trigonal Zn2LaSrSi2 in P-3m1; WC; min. optical phonon freq. at Γ (imag. as negative) 100.4 1/cm
monoclinic W5V4 in C2/m; MACE-MPA-0 (machine-learned potential); min. optical phonon freq. at Γ (imag. as negative) 112.3 1/cm
hexagonal Y3CBi in P63/mmc; PBEsol; min. optical phonon freq. at Γ (imag. as negative) 51.68 1/cm
rhombohedral Cu5AgNi in R3m; PBEsol; min. optical phonon freq. at Γ (imag. as negative) 47.70 1/cm
MnFeAs in F-43m; PBEsol; min. optical phonon freq. at Γ (imag. as negative) 225.3 1/cm
orthorhombic Pt2Ti in Immm; PBEsol; min. optical phonon freq. at Γ (imag. as negative) 91.00 1/cm
Mo5S6Se4 in Cm; PET-MAD-S 1.6+D3(BJ) (machine-learned potential); min. optical phonon freq. at Γ (imag. as negative) 58.98 1/cm
trigonal Ag2SrSeTe in P3m1; MACE-MPA-0 (machine-learned potential); min. optical phonon freq. at Γ (imag. as negative) 40.33 1/cm